Calculated properties

According to r²SCAN, a Zn atom (bonded to 4 O; 3.81 Å from the defect) at an O vacancy holding one H (charge +1; as H on metal; the missing O was bonded to 1 In and 2 Ga; nearest metals Ga at 1.5 Å, Ga at 2.0 Å, In at 2.5 Å, In at 3.2 Å and Ga at 3.6 Å) in InGaZnO<sub>4</sub> quenched into the amorphous state at 3 K ps⁻¹ (remark: not checked against measurements; a learned potential made the glass; includes a lasting rearrangement of the glass; without the cell's charged background, about 0.2 eV higher per unit of positive charge; with the core hole its sign may differ) has a ΔE<sub>B</sub>(Zn 1s, initial state) with respect to the pristine-film Zn average of 0.08 eV and a Zn 1s binding energy shift in the initial-state approximation, relative to the same atom without the defect of -0.27 eV.